Computed values

- SrNbO₂N (No. 46): r²SCAN average Bader charge of Sr 1.60 e, average Bader charge of Nb 2.67 e, average Bader charge of O -1.35 e, average Bader charge of N -1.57 e
- DySnGe (No. 63): r²SCAN mean atomic volume 23.6 Å³/atom
- Sr₃Ni₄Ga₂ (No. 12): r²SCAN bulk modulus 49 GPa
- MgSb4Se7 (P-3m1): r2SCAN+rVV10 electron mass m* in the basal (ab) plane 0.18 m_e, effective electron mass in the c direction 0.62 m_e